Q: What does DFT-LDA give for silver indium sulfide (P3m1) (remark: doubtful: the average over energy may be far from the value at the Fermi level itself, and can even change the other way)?
A: The D(E) averaged from about 0.2 eV below to about 0.2 eV above EF is 0.185 states/eV per atom.

Q: What does OFR2 give for MgCrCl6 (R-3)?
A: The D(E) averaged from about 0.2 eV below to about 0.2 eV above EF is 0.499 states/eV per atom, the spin polarisation near the Fermi level is 99.29 % and the maximum site-projected spin moment is 2.325 Bohr magnetons.